According to WC, C2Ti2W [P4/mbm, tetragonal] has a DOS within ~0.2 eV of EF of 0.263 states/eV per atom.